Q: What does HSE give for a platinum-for-magnesium substitution in chalcopyrite MgGeAs2 (1/8 substitution)?
A: The theoretical energy of the lowest unoccupied state relative to the highest occupied state is 0.421 eV.

Task: estimate the r²SCAN result for a sulfur-for-tellurium substitution (next to 1 Hg and 3 Mg) in ordered Mg0.25Hg0.75Se0.25Te0.75 (space group No. 160) (1/12 substitution).
Answer: theoretical energy of the lowest unoccupied state relative to the highest occupied state 0.000 eV

Task: estimate the HSE result for Hg3S2Se (space group Cc).
Answer: theoretical energy of the lowest unoccupied state relative to the highest occupied state 0.179 eV

Q: What does HISS give for N substituting for O in CsCoC4O4 (space group I-4) (1 in 16)?
A: The theoretical energy of the lowest unoccupied state relative to the highest occupied state is 3.302 eV, the net spin magnetic moment per cell is 1 μB and the maximum local spin moment is 0.900 μB.

Task: estimate the r²SCAN result for a strontium-for-cadmium substitution in chalcopyrite CdGeAs2 (1/8 substitution).
Answer: theoretical energy of the lowest unoccupied state relative to the highest occupied state 0.086 eV

Q: What does DD-RSH-CAM give for an iron-for-silicon substitution (site 5 of 5) in CaSi2O5 (space group No. 2) (1/8 substitution)?
A: The theoretical energy of the lowest unoccupied state relative to the highest occupied state is 3.520 eV, the net spin magnetic moment per cell is 4 μB and the maximum local spin moment is 4.236 μB.

Task: estimate the HSE result for the neutral hydrogen self-interstitial in BaMgAsH (space group No. 129) (32-atom supercell).
Answer: theoretical energy of the lowest unoccupied state relative to the highest occupied state 0.792 eV, net spin magnetic moment per cell 1 μB and maximum local spin moment 0.214 μB

Task: estimate the r²SCAN result for a gold-for-cadmium substitution in RaCd2Sb2 (space group No. 164) (1/12 substitution).
Answer: theoretical energy of the lowest unoccupied state relative to the highest occupied state 0.000 eV